Computed values

DFT-PBEsol run on Ge5SiN8 [R-3m], -2.4% biaxial strain in the (0001) plane, other dimensions held finished: calculated band gap = 2.20 eV
PBE+D3(BJ) run on silica [C2], -1% uniaxial strain along [010] finished: CBM effective mass = 0.58 m_0 [measured: SiO2 (amorphous): electron mass = 0.5 m_e (film, tunnelling effective mass, thermally grown thin oxide, Fowler-Nordheim tunnelling)]
DFT-PBEsol run on Al4In7GaN12 [P3m1] finished: CBM effective mass = 0.08 m_0
WC run on Hf2N2O [Cc] finished: calculated band gap = 2.33 eV